DFT results

LaYPd2Ga2 [P-3m1] by DFT (r2SCAN) => N(E) within ~0.2 eV of EF 0.771 states/eV per atom, free-carrier plasma energy averaged over all directions 4.259 eV, in-plane Drude plasma frequency 4.377 eV, Drude ħω_p (c-axis component) 4.013 eV, ⟨ρλ⟩ (orientational average) 12.35 10⁻¹⁶ Ω m², in-plane ρλ product 12.49 10⁻¹⁶ Ω m²